Calculated properties

AsB2P (I-42d) by PBEsol → electron effective mass 0.30 m_e